{"compound": "SrPt4B", "space_group": "P6/mmm", "system": "Al substituting for Pt (6-fold site), 1 in 24", "method": "PBEsol", "density of states within about 0.4 eV of the Fermi level [states/eV per atom]": 0.392}
{"compound": "TiO", "space_group": "P-62m", "system": "Mg substituting for Ti (6-fold site), 1 in 18", "method": "r2SCAN", "density of states within about 0.4 eV of the Fermi level [states/eV per atom]": 0.174}
{"compound": "monoclinic SrIrCuO5", "space_group": "C2/c", "method": "PBEsol", "density of states within about 0.4 eV of the Fermi level [states/eV per atom]": 0.714, "spin polarisation near the Fermi level [%]": 0.71, "largest spin moment on one atom [μB]": 0.065}
{"compound": "monoclinic YAg7Al5", "space_group": "C2", "system": "substitutional Ga on the Al site (next to 6 Ag and 4 Al), 1 in 10", "method": "AM05", "density of states within about 0.4 eV of the Fermi level [states/eV per atom]": 0.291}
{"compound": "TiPtCu4", "space_group": "F-43m", "system": "Sc substituting for Ti, 1 in 4", "method": "LDA", "density of states within about 0.4 eV of the Fermi level [states/eV per atom]": 0.504}
{"compound": "B19 TiPd", "space_group": "Pmma", "system": "Zr substituting for Ti, 1 in 16", "method": "PBEsol", "density of states within about 0.4 eV of the Fermi level [states/eV per atom]": 1.153}
{"compound": "CaNi2Zn3", "space_group": "P6/mmm", "system": "Fe substituting for Ni, 1 in 12", "method": "r2SCAN+rVV10", "remark": "doubtful", "density of states within about 0.4 eV of the Fermi level [states/eV per atom]": 0.441}
{"compound": "tetragonal Fe4IrCoSi2", "space_group": "P-4m2", "method": "vdW-DF-cx", "density of states within about 0.4 eV of the Fermi level [states/eV per atom]": 0.634, "spin polarisation near the Fermi level [%]": -19.49, "largest spin moment on one atom [μB]": 2.643}
{"compound": "tetragonal Ca2MgAg4Al3", "space_group": "P-4m2", "system": "substitutional Ga on the Mg site, 1 in 4", "method": "HSE06", "density of states within about 0.4 eV of the Fermi level [states/eV per atom]": 0.437}
{"compound": "tetragonal YRu2Ga2C", "space_group": "P4/mmm", "method": "PBEsol", "density of states within about 0.4 eV of the Fermi level [states/eV per atom]": 0.446}
{"compound": "tetragonal Pt5PbSi", "space_group": "P4/mmm", "method": "optPBE-vdW", "density of states within about 0.4 eV of the Fermi level [states/eV per atom]": 0.257}
{"compound": "triclinic AuAsTe", "space_group": "P-1", "system": "neutral interstitial As, 30-atom cell", "method": "PBEsol", "density of states within about 0.4 eV of the Fermi level [states/eV per atom]": 0.362}
{"compound": "trigonal NbMo2RuN4", "space_group": "P3m1", "system": "neutral missing Nb atom, 32-atom cell", "method": "optB88-vdW", "density of states within about 0.4 eV of the Fermi level [states/eV per atom]": 0.547}
{"compound": "tetragonal La2Au3AgSi4", "space_group": "P-4m2", "method": "r2SCAN-L", "density of states within about 0.4 eV of the Fermi level [states/eV per atom]": 0.330}
{"compound": "triclinic Cr2Ta2C3", "space_group": "P-1", "system": "substitutional W on the Ta site, 1 in 10", "method": "r2SCAN", "density of states within about 0.4 eV of the Fermi level [states/eV per atom]": 0.491}
{"compound": "TaMo3Se4Te4", "space_group": "Cm", "system": "neutral Mo vacancy (site 1 of 3), 24-atom cell", "method": "rVV10", "density of states within about 0.4 eV of the Fermi level [states/eV per atom]": 0.562}
{"compound": "cubic CaYPt2", "space_group": "Fm-3m", "system": "substitutional Al on the Pt site, 1 in 16", "method": "PBEsol", "density of states within about 0.4 eV of the Fermi level [states/eV per atom]": 0.465}
{"compound": "rhombohedral Ti2Hf2MoC5", "space_group": "R-3m", "system": "substitutional vanadium on the Hf site, 1 in 8", "method": "PBEsol", "density of states within about 0.4 eV of the Fermi level [states/eV per atom]": 0.277}
{"compound": "A15 Ti3Pt", "method": "r2SCAN-L", "density of states within about 0.4 eV of the Fermi level [states/eV per atom]": 1.248}
{"compound": "Pt4AuZn10", "space_group": "C2/m", "system": "neutral Zn interstitial, 45-atom cell", "method": "vdW-DF-cx", "density of states within about 0.4 eV of the Fermi level [states/eV per atom]": 0.324}
{"compound": "trigonal Cr3HfTi2N6", "space_group": "P3m1", "system": "neutral missing N atom (site 2 of 6), 48-atom cell", "method": "BEEF-vdW", "density of states within about 0.4 eV of the Fermi level [states/eV per atom]": 0.430, "spin polarisation near the Fermi level [%]": 14.08, "net spin moment of the cell [μB]": 29.94, "largest spin moment on one atom [μB]": 2.602}
{"compound": "monoclinic TaW2Mo8", "space_group": "C2/m", "method": "PBEsol", "density of states within about 0.4 eV of the Fermi level [states/eV per atom]": 0.552}
{"compound": "orthorhombic Zr2PtPd5", "space_group": "Pbam", "system": "neutral missing Zr atom, 32-atom cell", "method": "r2SCAN", "density of states within about 0.4 eV of the Fermi level [states/eV per atom]": 0.426}
{"compound": "rhombohedral Sc4Pt2AuAg", "space_group": "R-3m", "system": "neutral interstitial H, 32-atom cell", "method": "r2SCAN+SOC", "density of states within about 0.4 eV of the Fermi level [states/eV per atom]": 0.616}
{"compound": "tetragonal V3B2", "space_group": "P4/mbm", "system": "substitutional Li on the vanadium site (12-fold site), 1 in 18", "method": "HSE06", "density of states within about 0.4 eV of the Fermi level [states/eV per atom]": 0.289}
{"compound": "orthorhombic LaPd2GeSb", "space_group": "Cmme", "system": "substitutional Sn on the Ge site, 1 in 6", "method": "vdW-DF-C09", "density of states within about 0.4 eV of the Fermi level [states/eV per atom]": 0.444}
{"compound": "cubic RhZnSb", "space_group": "F-43m", "method": "r2SCAN+rVV10+SOC", "density of states within about 0.4 eV of the Fermi level [states/eV per atom]": 0.520}
{"compound": "Zr2TaMoC4", "space_group": "P1", "system": "Sc substituting for Ta, 1 in 4", "method": "MS0", "density of states within about 0.4 eV of the Fermi level [states/eV per atom]": 0.341}
{"compound": "triclinic CaPdGa11", "space_group": "P-1", "system": "neutral missing Ga atom (12-fold site), 26-atom cell", "method": "HSE06", "density of states within about 0.4 eV of the Fermi level [states/eV per atom]": 0.302}
{"compound": "CrCu7", "space_group": "Fm-3m", "system": "Zn substituting for Cu (next to 2 Cr and 10 Cu), 1 in 28", "method": "r2SCAN", "density of states within about 0.4 eV of the Fermi level [states/eV per atom]": 0.310, "spin polarisation near the Fermi level [%]": -10.21, "net spin moment of the cell [μB]": 16.71, "largest spin moment on one atom [μB]": 3.558}
{"compound": "tetragonal Sr2Ir2GaGe", "space_group": "P4mm", "method": "SCAN", "density of states within about 0.4 eV of the Fermi level [states/eV per atom]": 0.451}
{"compound": "orthorhombic BaSnZnSb2", "space_group": "Cmc2_1", "method": "LDA", "density of states within about 0.4 eV of the Fermi level [states/eV per atom]": 0.179}